At the CHGNet 0.3.0 (machine-learned potential) level, K2SeOF4 in Cmcm shows a lowest optical phonon at the zone centre (negative if imaginary) of -25.79 cm⁻¹. At the DFT (PBEsol) level, Ru7Co in P4/mmm shows a density of states within about 0.2 eV of the Fermi level of 1.123 states/eV per atom. According to HSEsol, Cd7SeSTe5 in Cm has a calculated band gap of 1.17 eV. At the MACE-MPA-0 (machine-learned potential) level, PbSiO4 in P2_1 shows a volume of 16.0 Å³/atom.